Calculated properties

Calculations on KBiTc₂O₆ in R3 with DFT-r2SCAN yield a net moment of 0.00 μB per atom.
With DFT-r2SCAN, we obtain for NiP₂O₆ in C2/c a net moment of 0.00 μB per atom.
Calculations on TiSi₂N₄ in P-3m1 with DFT-r2SCAN yield a net moment of 0.00 μB per atom.
Calculations on AuNbSbTe₄ in Cc with r²SCAN+rVV10 yield a net moment of 0.00 μB per atom.
Calculations on Ba₂NiPdO₅ in P2₁/c with r²SCAN+U yield a net moment of 0.00 μB per atom.
With r²SCAN+rVV10, we obtain for ScAlCO in R-3m a net moment of 0.00 μB per atom.
With r²SCAN+rVV10, we obtain for YZnAsO in R-3m a net moment of 0.00 μB per atom.
Calculations on YNi₄PSe₄ in C2/m with r²SCAN+rVV10 (remark: the magnetic order is undecided) yield a net moment of 0.04 μB per atom.
With DFT-r2SCAN, we obtain for AgBiF₄ in I4₁/amd a net moment of 0.00 μB per atom.
With DFT-HSE06, we obtain for Mn₃Fe₉O₁₆ in P2 a net moment of 0.68 μB per atom.
Calculations on TaCo4Ge4 in P21/m with DFT-r2SCAN yield a net moment of 0.00 μB per atom.
Calculations on Ga7C in P-3m1 with DFT-r2SCAN yield a net moment of 0.00 μB per atom.
Calculations on TiMn₂Rh in P4/mmm with DFT-r2SCAN yield a net moment of 0.00 μB per atom.
Calculations on CaPtOF₂ in P2₁/c with DFT-r2SCAN yield a net moment of 0.00 μB per atom.
With DFT-r2SCAN, we obtain for Ba2PtSiO6 in Pnma a net moment of 0.00 μB per atom.
Calculations on ScSbF6 in Ama2 with r²SCAN+rVV10 yield a net moment of 0.00 μB per atom.
With DFT-r2SCAN, we obtain for Ba4TiIr2O12 in R-3m (remark: the magnetic order is undecided) a net moment of 0.00 μB per atom.
With DFT-r2SCAN, we obtain for PdB₃ in P6₃/mmc a net moment of 0.00 μB per atom.
With DFT-r2SCAN, we obtain for ZrMo3N in P4/mmm a net moment of 0.00 μB per atom.
Calculations on Sc₃AsO₆ in P2₁/m with r²SCAN+rVV10 yield a net moment of 0.00 μB per atom.
Calculations on Cr₂Os₂O₁₁ in R-3m with r²SCAN+U+rVV10 yield a net moment of 0.00 μB per atom.
With DFT-r2SCAN, we obtain for CaCr₆Sn in Cmcm a net moment of 0.00 μB per atom.
Calculations on ZnIn2Te4 in I-4 with r²SCAN+rVV10 yield a net moment of 0.00 μB per atom.
Calculations on YTaN in Cmcm with DFT-r2SCAN yield a net moment of 0.00 μB per atom.